Calculated properties

[M11-L] ordered Sr0.5Ca0.5N2 (space group C2, No. 5), P = 8 GPa: density of states within about 0.2 eV of the Fermi level = 0.423 states/eV per atom
[DFT (LDA)] Ti5WRu4 (space group P4/mmm, No. 123), P = 8 GPa: density of states within about 0.2 eV of the Fermi level = 0.479 states/eV per atom
[SCAN] ScBiO2 (space group R-3m): density of states within about 0.2 eV of the Fermi level = 0.112 states/eV per atom
[DFT-r2SCAN] RhPdO2 (space group R-3m, No. 166), under uniaxial strain of -2.4% in the [0001] direction: density of states within about 0.2 eV of the Fermi level = 0.145 states/eV per atom, energy relative to the unstrained cell = 6.966 meV/atom, uniaxial stress, positive in tension = -7.633 GPa
[SCAN] Ta5Nb (space group P-3m1, No. 164): density of states within about 0.2 eV of the Fermi level = 1.275 states/eV per atom
[GAM] Ta6V2Au (space group Immm, No. 71): density of states within about 0.2 eV of the Fermi level = 0.946 states/eV per atom
[DFT-HSE06] Y4Hf3 (space group I4/mmm, No. 139), +1% biaxial strain parallel to (001) (remark: doubtful: the average over energy may be far from the value at the Fermi level itself, and can even change the other way): density of states within about 0.2 eV of the Fermi level = 1.041 states/eV per atom
[HSEsol] antiperovskite Sc3InN (space group Pm-3m), at 4.5 GPa: density of states within about 0.2 eV of the Fermi level = 0.364 states/eV per atom
[DFT-HSE06] HfTaSi2C4 (space group P3m1, No. 156): density of states within about 0.2 eV of the Fermi level = 0.306 states/eV per atom
[DFT-r2SCAN] Cr4Zn2CAs (space group P-3m1, No. 164) (remark: doubtful): density of states within about 0.2 eV of the Fermi level = 0.453 states/eV per atom, spin polarisation near the Fermi level = 12.04 %, largest spin moment on one atom = 3.485 μB
[DFT (LDA)] AgAu2Sn4 (space group R-3m, No. 166) (remark: doubtful): density of states within about 0.2 eV of the Fermi level = 0.418 states/eV per atom
[DFT (LDA)] rutile TaO2 (space group P42/mnm), -2.4% biaxial strain in the (110) plane: density of states within about 0.2 eV of the Fermi level = 0.352 states/eV per atom
[DFT-HSE06] W2IrCo2Si4 (space group P3m1, No. 156): density of states within about 0.2 eV of the Fermi level = 0.441 states/eV per atom
[WC] Ba2Ag3Se2S2 (space group I4/mmm): density of states within about 0.2 eV of the Fermi level = 0.250 states/eV per atom
[DFT-r2SCAN] Zr5Sb (space group Cmmm): density of states within about 0.2 eV of the Fermi level = 1.032 states/eV per atom
[DFT-r2SCAN] Mn5ZnGa4 (space group P4/mmm, No. 123), +2.4% biaxial strain parallel to (001): density of states within about 0.2 eV of the Fermi level = 0.539 states/eV per atom, spin polarisation near the Fermi level = -31.40 %, largest spin moment on one atom = 3.098 μB